* fluorine substituting for oxygen in amorphous indium gallium oxide with In:Ga = 1:1, in place of an O atom that had two Ga neighbors at 1.90 and 1.92 Å and one In neighbor at 2.24 Å: HISS (remark: a learned potential made the glass; not checked against measurements; one site in one model; one of its charges may have a lower form; may include the glass's own relaxation) (−1/+1) charge transition level below the CBM -0.38 eV
* interstitial O in amorphous In-Zn oxide (In:Zn = 2:1), at a site where it rests at charge 0 as a peroxide ion, with O bonded to In at 2.11 Å, In at 2.23 Å, and O bonded to Zn at 1.97 Å, In at 2.20 Å: HSE06 (remark: a learned potential made the glass; not checked against measurements, and a related check on crystals missed; a single hole may be bound too weakly; one site in one model; includes a lasting rearrangement of the glass) (−1/0) charge transition level below the CBM 0.46 eV, (−2/−1) charge transition level below the CBM 1.02 eV, (−1/0) charge transition level above the VBM 1.50 eV, (−2/−1) charge transition level above the VBM 0.95 eV
* nitrogen substituting for oxygen in amorphous indium zinc oxide with In:Zn = 1:5, average of 3 substituted O sites with 2 In and 2 Zn neighbors: HSE06 (remark: a learned potential made the glass; not checked against measurements, and a related check on crystals missed; a single hole may be bound too weakly) (0/+1) charge transition level below the CBM 0.43 eV
* vacant O site in amorphous In–Ta oxide (In:Ta = 5:1), site-averaged: DD-PBE0 (remark: a learned potential made the glass; not checked against measurements; single trapped electrons weren't searched, and may be lower in hybrids; some of its traps are shallow in r2SCAN, and may ionise in a larger cell; at some sites another trap is over 1 eV lower) (0/+2) charge transition level below the CBM -0.07 eV, E_CBM − ε(+2/0), with any energy-lowering hop made in each charge state -0.10 eV
* hydrogen interstitial (H_i) in amorphous In-Ti oxide with In:Ti = 5:1, 155-atom supercell, sample 1: HISS (remark: a learned potential made the glass; not checked against measurements) thermodynamic transition level (+1/-1) below E_C (most favorable site per charge state, only hydride configurations at q = -1) -0.64 eV, (+1/-1) charge transition level below the conduction band minimum, between the most stable site of each charge state -0.30 eV
* hydrogen interstitial (H_i) in amorphous In-Ge oxide with In:Ge = 5:1, site-averaged: HSE06 (relaxed in HSE06) (remark: a learned potential made the glass; not checked against measurements; the RPA puts such levels lower in energy; some of its traps are shallow in r2SCAN, and may ionise in a larger cell) (−1/+1) charge transition level below the CBM -0.91 eV, E_CBM − ε(+1/-1), with any energy-lowering hop made in each charge state -0.92 eV
* F_O defect in a-In-Ga-Zn-O with a cation ratio of In:Ga:Zn = 1:1:2, O site, pre-defect nearest-neighbor distances 1.93 Å (Zn), 2.01 Å (Zn), 2.08 Å (In), 2.11 Å (Zn): HSE06 (remark: a learned potential made the glass; not checked against measurements; one site in one model; one of its charges may have a lower form; includes a lasting rearrangement of the glass) (−1/+1) charge transition level below the CBM -0.33 eV
* H_i in a-In-Al-Zn-O (In:Al:Zn = 3:1:2), 154-atom supercell, sample 6: HISS (remark: a learned potential made the glass; not checked against measurements) thermodynamic transition level (+1/-1) below E_C (most favorable site per charge state, only hydride configurations at q = -1) -0.47 eV, (+1/-1) charge transition level below the conduction band minimum, between the most stable site of each charge state -0.16 eV
* O_i in a-In-Ga-Zn-O (In:Ga:Zn = 2:3:1), site whose relaxed q = 0 state is a peroxy group, bonds in Å: first O to Ga 1.97, In 2.33 and In 2.57, second O to In 2.28 and 2.43: HSE06 (relaxed in HSE06) (remark: a learned potential made the glass; not checked against measurements, and a related check on crystals missed; the RPA puts such levels lower in energy; one site in one model) (−2/0) charge transition level below the CBM 1.23 eV
* ferroelectric LiNbO3, nitrogen interstitial defect: DD-RSH-CAM (remark: a lower state may be missing; this method missed its lab check) (−3/−1) charge transition level below the CBM 1.06 eV
* N on O's site in amorphous Ga-Zn oxide (Ga:Zn = 1:2), mean over sites: HISS (remark: a learned potential made the glass; not checked against measurements, and a related check on crystals missed) (−1/+1) charge transition level below the CBM 1.65 eV, (−1/+1) charge transition level above the VBM 2.02 eV
* N on O's site in amorphous Ga-Zn oxide (Ga:Zn = 1:1), at an O site originally bonded to Ga at 1.85 Å, Ga at 1.86 Å, Ga at 1.87 Å: HSE06 (remark: a learned potential made the glass; not checked against measurements, and a related check on crystals missed; a single hole may be bound too weakly; one site in one model) (0/+1) charge transition level below the CBM 1.46 eV, (−1/0) charge transition level below the CBM 1.28 eV, (0/+1) charge transition level above the VBM 1.68 eV, (−1/0) charge transition level above the VBM 1.86 eV